First-principles data

- amorphous InGaZnO₄ (a-InGaZnO₄), Ga atom (bonded to 4 O; 3.77 Å from the defect) at interstitial H (charge +1; as a hydroxyl; nearest metals Ga at 2.5 Å, Zn at 2.5 Å, Zn at 2.7 Å, Ga at 2.7 Å and Ga at 2.8 Å): r2SCAN (remark: not checked against measurements; a learned potential made the glass; includes a lasting rearrangement of the glass; without the cell's charged background, about 0.2 eV higher per unit of positive charge; with the core hole its sign may differ) Ga 1s XPS binding energy shift (initial-state approximation) referenced to the mean of all Ga sites in the defect-free film 0.09 eV, initial-state Ga 1s core-level shift (CLS) from the same atom's binding energy in the pristine structure 0.10 eV